Q: What does r2SCAN meta-GGA give for tetragonal Ca$_3$O$_2$ (space group P4/nmm)?
A: The atomic volume is 18.5 Å^3/atom.

Task: estimate the r2SCAN meta-GGA result for the (100) surface of orthorhombic iron(III) tantalate (space group Pmc2$_1$) (remark: perhaps lowered by a distortion).
Answer: surface energy 1.08 J/m^2

Q: What does r2SCAN+rVV10 give for Na4LiV2MnH12 (space group P4/mmm)?
A: The atomic volume is 10.2 Å^3/atom.

Q: What does r2SCAN meta-GGA give for the (001) surface of triclinic Sr$_2$FeRuO$_6$ (space group P1) (remark: may be polar)?
A: The surface energy is 1.25 J/m^2.

Q: What does r2SCAN+U give for BaCuFeO3 (space group Cmce)?
A: The magnetic moment is 0.00 μB per atom.

Task: estimate the r2SCAN meta-GGA result for Mg3W5Ag2 (space group P4/nmm).
Answer: volumetric mass density 11.59 g/cm3, signed distance to the hull of all other phases (positive above) 37 meV atom⁻¹, cohesive energy per atom 5.12 eV/atom and electronic DOS g(E$_F$) 0.36 per eV per atom

Q: What does r2SCAN meta-GGA give for orthorhombic InGa$_2$AlO$_6$ (space group Pbca)?
A: The E$_{form}$ is -2.28 eV/atom.

Q: What does G₀W₀@HSE06 give for cubic Be$_4$Sn$_5$As$_4$ (space group F$\bar{4}$3m) (start: HSE06)?
A: The lowest direct QP gap from one-shot GW starting from HSE06 is 3.04 eV and the difference between the lowest direct and fundamental band gaps (E$_{dir}$ − E$_g$) from G₀W₀ on top of HSE06 is 0.00 eV.

Task: estimate the r2SCAN meta-GGA result for tetragonal Ru$_3$Au$_5$ (space group P4/mmm) (remark: the magnetic order is undecided).
Answer: maximum local moment m$_{max}$ 0.76 μB, saturation magnetic polarisation J$_s$ 0.14 T, abs((N_↑ − N_↓)/(N_↑ + N_↓)) at E$_F$ 12 % and energy by which FM order is favored over the best competing order 2 meV per magnetic atom

Q: What does r2SCAN meta-GGA give for the (110) surface of cubic Nb$_4$Fe$_5$Sb$_4$ (space group P$\bar{4}$3m)?
A: The surface energy is 1.59 J/m^2.

Q: What does r2SCAN+U give for triclinic Ni$_3$MoO$_6$ (space group P$\bar{1}$) (remark: the magnetic order is undecided)?
A: The maximum local moment m$_{max}$ is 1.69 μB, the saturation magnetic polarisation J$_s$ is 0.00 T and the energy by which FM order is favored over the best competing order is -64 meV per magnetic atom.

Task: estimate the HSE06 hybrid DFT result for orthorhombic Sr$_3$ScInSb$_4$ (space group Pnnm).
Answer: magnetic moment 0.00 μB per atom

Q: What does r2SCAN meta-GGA give for rhombohedral La$_4$Co$_3$Ru (space group R$\bar{3}$m)?
A: The E$_{form}$ is -0.07 eV/atom.

Task: estimate the r2SCAN meta-GGA result for orthorhombic Mn$_2$Co (space group Imma).
Answer: E$_{form}$ -0.11 eV/atom

Q: What does r2SCAN meta-GGA give for rhombohedral Nb$_2$VMn$_3$ (space group R$\bar{3}$m)?
A: The atomic volume is 14.2 Å^3/atom.

Task: estimate the r2SCAN+U result for CsFeO2 (space group P21/c).
Answer: net magnetization after relaxing the spin orientations 0.00 T and stabilisation of the most favourable collinear or non-collinear magnetic structure with respect to FM 324 meV per magnetic atom

Task: estimate the r2SCAN meta-GGA result for hexagonal BaLa$_5$Ir$_3$ (space group P$\bar{6}$m2).
Answer: magnetic moment 0.00 μB per atom

Task: estimate the r2SCAN meta-GGA result for tetragonal Fe$_3$CoAl$_6$ (space group P4/mmm).
Answer: atomic volume 12.3 Å^3/atom

Q: What does r2SCAN meta-GGA give for the (321) surface of A15 triniobium aluminide?
A: The WF is 3.77 eV.

Q: What does r2SCAN meta-GGA give for tetragonal NaLiTe (space group P4/nmm)?
A: The bulk modulus B$_0$ is 25 GPa.

Q: What does r2SCAN+rVV10 give for the Tl2HgSnTe4(110) surface (space group I-42m) (another cut) (remark: may be polar)?
A: The surface energy is 0.49 J/m^2.

Q: What does r2SCAN meta-GGA give for Y2MnFeO6 (space group P21/c)?
A: The maximum local moment m$_{max}$ is 3.83 μB, the saturation magnetic polarisation J$_s$ is 0.41 T and the energy by which FM order is favored over the best competing order is -106 meV per magnetic atom.

Q: What does the RPA on the volume (on r2SCAN's orbitals) give for hexagonal In$_{11}$Sn (space group P6/mmm)?
A: The RPA equilibrium volume is 26.16 Å^3/atom.

Task: estimate the r2SCAN meta-GGA result for Ta4MnFe2Co3Si2 (space group Amm2) (remark: the magnetic order is undecided).
Answer: maximum local moment m$_{max}$ 2.18 μB, saturation magnetic polarisation J$_s$ 0.00 T, abs((N_↑ − N_↓)/(N_↑ + N_↓)) at E$_F$ 0.00 % and energy by which FM order is favored over the best competing order -3 meV per magnetic atom